Computed values

We ran rVV10 on a freestanding sheet of SbTeBr (P3m1) (number of layers: 5) (remark: doubtful) and found that its work function Φ is 6.52 eV.
We ran PBEsol on the neutral Vac(As) defect (site 1 of 2) in CdAs2 (P4_12_12) (As-rich environment, 24 atoms per supercell) and found that its formation energy is 1.49 eV.
When Hf4PtPd (P4/mmm) is calculated with HISS, the N(E) within ~0.4 eV of E_F is 0.477 states/eV per atom.
We ran optPBE-vdW on ZnCdHg2Te4 (Cm) (remark: doubtful: it includes the strain energy of another functional's geometry) and found that its E_f is -0.22 eV per atom.